Calculated properties

Task: estimate the DFT (r2SCAN) result for the O_{i} defect in m-hafnium oxide (in its lowest form at each charge) (remark: not checked against measurements).
Answer: lowest eigenvalue of the elastic dipole tensor in charge state 0 (positive for lattice expansion) 2.2 eV, middle principal value of the elastic dipole tensor Pij at q = 0 (positive = expands the crystal) 4.6 eV and largest eigenvalue of the defect force-dipole tensor at charge 0 (positive when the defect expands the lattice) 6.4 eV

Q: What does r²SCAN ΔSCF on r²SCAN+rVV10 geometries give for an O atom (bonded to H and C) of intact adsorbed acetic acid on clean α-Al2O3(0001) (coverage 0.73 per nm²) (remark: not checked against measurements; at best metastable, as a reacted form is lower; less sure, as electrons probably drifted into a level that the hole pulls down)?
A: The O 1s core-level shift with respect to the O atom bound to H and C in gaseous AcOH is 0.79 eV and the final-state (screening) part of the O 1s shift (relative to O bonded to H and C in gaseous AcOH) is -1.10 eV.